First-principles data

bare TiN(100) vs. amorphous SiO2 (4.1 OH nm⁻²), initial uptake of bis(cyclopentadienyl)dihydridomolybdenum after the inhibitor aniline (100 Pa; a full layer wherever it stays), precursor at 10 Pa by transition-state theory on rev-vdW-DF2//r²SCAN+rVV10 (no better than guessing on published processes) (remark: this method missed its lab check on sticking probabilities; first steps on ideal surfaces, not a film's selectivity; one patch of a glass that a learned potential made; the limits are for a further step that takes 1 s or no time; the slab has a lower form; this approach missed its lab check on selectivity; uptake on SiO2 may be too high; uptake on TiN(100) is rough) → lower limit of the base-10 logarithm of the rate of uptake on TiN(100) relative to that on SiO2 at 150 °C -50.7, lower limit of the base-10 logarithm of the rate of uptake on TiN(100) relative to that on SiO2 at 250 °C -41.1, log10(r_TiN(100)/r_SiO2) upper bound (150 °C) -47.7, log10(r_TiN(100)/r_SiO2) upper bound (250 °C) -38.6